Sc$_{8}$C$_{3}$Se$_{3}$O [R$\bar{3}$m], neutral O self-interstitial (O$_{i}$), 30 atoms per supercell, pure elements as reference / HSE06 (remark: doubtful: it includes the strain energy of another functional's geometry) / formation energy E$_{f}$: -5.42 eV
BaSr$_{3}$Zn$_{2}$ [C2/m] / HSE12s / near-Fermi-level density of states (DOS, window half-width ≈ 0.4 eV): 1.030 states/eV per atom
Sr$_{2}$FeNiO$_{6}$ [Fm$\bar{3}$m], substitutional Mn on the Fe site (Mn$_{Fe}$), 1 of 4 replaced / HSE06 / near-Fermi-level density of states (DOS, window half-width ≈ 0.4 eV): 0.187 states/eV per atom / maximum local spin moment: 3.320 μ_B
Sr$_{5}$Bi$_{3}$ [P6$_{3}$/mcm], substitutional Eu on the Sr site (Eu$_{Sr}$) (14-fold site), 1 of 20 replaced / HISS / spin polarization ratio near the Fermi energy: 1.64 % / maximum local spin moment: 7.043 μ_B